DFT results

Si(111), with one Cl on each top Si atom, Al atom (in C2H6Al; bonded to 2 C, and to Cl of the surface) of reacted AlMe3 (split into C2H6AlCl (with Cl from the slab, with no bond to the surface) and CH3 (on Si)), coverage 0.87 per nm²
functional: r2SCAN+rVV10
remark: other products may be lower
d_Al-C: 1.94 angstrom
bond length between adsorbate Al and surface Cl: 2.12 angstrom
height z (z = 0 at the top heavy atom of the adsorbate-free surface): 2.9 angstrom

WBr3⁺ + Br + 2e⁻ channel in electron ionization of gaseous WBr4
functional: ωB97M-V//ωB97X-D3(BJ)
remark: not checked against measurements; a ground state's spin is unsure
E_th (thermochemical, 0 K): 11.24 eV

methylated amorphous SiO2 as a model for SiOCH, with 2.8 Si–CH3 nm⁻² and 1.4 OH nm⁻², reaction benzaldehyde → C7H6O(CH3)* (in which the surface's Si-C bond parts, with what it took from the surface in brackets), 1.45 nm² cell
functional: HSE06-D3(BJ)//r2SCAN+rVV10
remark: r2SCAN+rVV10 missed its lab check on barriers; one patch of a glass that a learned potential made; the slab may have a lower form
TS energy relative to separated reactants: 2.19 eV

SiMe3Cl adsorbed on fluorinated rutile SnO2(110), with 4.7 terminal F and 4.7 bridging F per nm², coverage 0.78 per nm², intact
functional: r2SCAN+rVV10
shortest nonbonded Cl···Sn distance between adsorbate Cl and surface Sn: 3.81 angstrom
largest Si-Cl bond length change, adsorbed minus free molecule: 0.014 angstrom

electron-impact ion-pair formation from gas-phase Si(SiCl3)Cl2 giving Si(SiCl3)Cl⁺ and Cl⁻
functional: ωB97M-V//ωB97X-D3(BJ)
remark: not checked against measurements
E_th (thermochemical, 0 K): 8.24 eV

bare TiN(100), reaction [C4H10N]* + MoO2Cl2 → Cl* + [C4H10N]MoO2Cl* at a full inhibitor layer of butylamine (bound by BuNH2 → C4H10N* + ½ H2; 5.6 per nm²), 1.78 nm² cell
functional: rev-vdW-DF2//r2SCAN+rVV10
remark: not checked against measurements
energy of the adsorbed products relative to the separated reactants: -3.12 eV
reaction energy from the separated reactants to the separated products: 0.14 eV

Al-doped polar orthorhombic Hf0.5Zr0.5O2 (Pca2₁) with Al on 6.25% of cation sites and charge-compensating vacancies on 1.56% of O sites, (111) film at +1% biaxial strain, one quasi-random Hf15Zr15Al2O63 cell
functional: r2SCAN+rVV10
ECN of Al: 5.1
average bond length of Al: 1.913 angstrom
ECN of Hf: 6.5
average bond length of Hf: 2.128 angstrom
ECN of Zr: 6.5
average bond length of Zr: 2.138 angstrom

fluorinated rutile GeO2(110), with 5.6 terminal F and 5.6 bridging F per nm², etch step *GeF2 + HCl(g) → *GeF2-Cl + H (on 1 O) (HCl splitting its H-Cl bond), at a site with one Ge that starts bonded to O at 1.84, O at 1.84, O at 1.86, O at 1.86, F at 1.92 and F at 1.92 Å, 1.07 nm² cell
functional: rev-vdW-DF2//r2SCAN+rVV10
remark: not checked against measurements; sensitive to the slab's thickness
adsorption energy of the pre-reaction complex (negative if exothermic): -0.23 eV

reaction TiCpCl2* → TiCl2* + (Cp)* on Al-terminated Al3Ti(110)
functional: r2SCAN+rVV10//rev-vdW-DF2
remark: this method puts whole depositions too far uphill; may include the slab's own magnetism
reaction energy with each species adsorbed separately: 0.93 eV

gas-phase reaction [ZnH(OEt)]2 → 2 ZnH(OEt)
functional: PBE0-D3(BJ)
remark: not checked against measurements
298 K dissociation enthalpy: 159.9 kJ/mol
ΔrS(298 K, 1 bar): 184 J/(mol K)

reaction WOCl4(g) + 4 SiH3CH3(g) → WSi2(s) + 2 SiCl2(g) + CO(g) + 15/2 H2(g) + 3 CH3(g)
functional: RPBE//rev-vdW-DF2
remark: this method missed its lab check, putting depositions too far uphill
electronic energy of reaction: 8.67 eV
reaction free energy ΔG(T = 200 °C, p_i = 1 bar for each gas): 2.59 eV
reaction free energy ΔG(T = 300 °C, p_i = 1 bar for each gas): 1.52 eV
reaction free energy ΔG(T = 400 °C, p_i = 1 bar for each gas): 0.44 eV

reaction (Cp)* → cyclo[CCHCHCHCH]* + H* on Ni/Si-terminated NiSi(010) (axes b < a < c)
functional: rev-vdW-DF2
remark: a much lower path may exist
d(C–H) at the transition state for the bond being cleaved: 1.56 angstrom
modulus of the imaginary harmonic frequency of the transition structure on a rigid slab: 565 cm⁻¹
q_Bader(ads) at the TS: -1.14 e
change in forward activation energy on including zero-point energy: -0.21 eV

wurtzite ZnO [P63mc], Cu on Zn's site next to a vacancy of Zn, charge -1, spin 1, about Cs symmetry, nucleus: Cu with 4 O at 1.82 to 1.93 Å, part of the defect and with the most spin
functional: r2SCAN on HSE06 geometries
remark: transition-metal guests' couplings missed their lab check; much of the isotropic part may be the PAW potential's error; the orbital term is left out, and may be large
A_iso(⁶³Cu): -166 MHz

the 180° domain wall on (10-10) in wurtzite Al0.500Mg0.250Zr0.250N, the zigzag inversion boundary IDB*, one random arrangement of 216 sites
functional: LDA on r2SCAN+rVV10 geometries
remark: not checked against measurements
wall energy: 141 mJ/m²
average barrier to domain-wall displacement by one step with the wall constrained to stay planar: 213 mJ/m²

aqueous cleavage of the Si-F bond of Si(OSiH3)(OH)2-F (a cluster model of fluorinated SiO2) by water, 3 further explicit waters, in pure water, associative path
functional: ωB97M-V/SMD//B3LYP-D4
remark: this method missed its lab check
ΔE‡_elec(gas) contribution to ΔG‡ (25 °C): 15.6 kJ/mol
continuum solvation contribution to the Gibbs energy of activation at 25 °C: 2.5 kJ/mol
zero-point energy contribution to the Gibbs free energy of activation at 25 °C: 6.3 kJ/mol
finite-temperature enthalpy correction to the Gibbs free energy barrier (without ZPVE) at 25 °C: -4.6 kJ/mol
activation entropy term −TΔS‡ at 25 °C: 53.2 kJ/mol

gas-phase reaction RuCl4 → RuCl3 + Cl
functional: a collision-limit estimate on r2SCAN-D4//PBE0-D3(BJ)
remark: not checked against measurements; a ground state's spin is unsure
log10 of the upper limit to the high-pressure-limit rate constant (s⁻¹) at 200 °C: -10.0
log10 of the upper limit to the high-pressure-limit rate constant (s⁻¹) at 300 °C: -5.1
log10 of the upper limit to the high-pressure-limit rate constant (s⁻¹) at 400 °C: -1.7